Computed values

We ran PBEsol ΔSCF on r2SCAN+rVV10 geometries on a surface Al atom (bonded to 5 O, and to O of the adsorbate; 1.8 Å below the adsorbate-free surface's top heavy atom) beside intact adsorbed 2,2,6,6-tetramethyl-3,5-heptanedione (enol) on Al2O3 (amorphous, 7.2 surface OH per nm²) (coverage 0.45 per nm²) (remark: its lab check passed, but had no case like this; one small patch, and a learned potential made the glass; the surface is metastable, as it has a lower form; its calibration, in a metal, may not carry over) and found that its core-level Al 2p3/2 binding energy (from the vacuum level of the adsorbate-free surface, calibrated to one measured line) is 79.75 eV.
When a surface Al atom (bonded to 3 N; 2.0 Å below the adsorbate-free surface's top heavy atom) beside intact adsorbed MoO2Cl2 on (0001) surface of AlN with three fluorine atoms for every four outermost aluminum atoms (coverage 1.00 per nm²) is calculated with HSE06 ΔSCF on r2SCAN+rVV10 geometries (remark: its lab check passed, but had no case like this; the slab has an unscreened polarization field; the slab's own field lowers the top's lines by roughly 0.55 eV against the substrate's; its calibration, in a metal, may not carry over; a bond of the surface opens), the core-level Al 2p3/2 binding energy (from the vacuum level of the adsorbate-free surface, calibrated to one measured line) is 80.83 eV.
When a surface Al atom (bonded to 7 Al, and to Si of the adsorbate; 0.3 Å above the adsorbate-free surface's top heavy atom) beside the adsorbed product of the step SiHMe3 → SiMe3* + H* on bare Al(111) (coverage 0.91 per nm²) is calculated with r2SCAN ΔSCF on r2SCAN+rVV10 geometries (remark: its lab check passed, but had no case like this; the product may have lower forms), the core-level Al 2p3/2 binding energy (from the Fermi level, calibrated to one measured line) is 72.57 eV, the core-level Al 2p3/2 binding-energy shift (relative to the substrate's own line) is -0.08 eV, the initial-state part of the Al 2p3/2 shift (relative to the substrate's own line) is -0.09 eV and the final-state (screening) part of the Al 2p3/2 shift (relative to the substrate's own line) is 0.01 eV.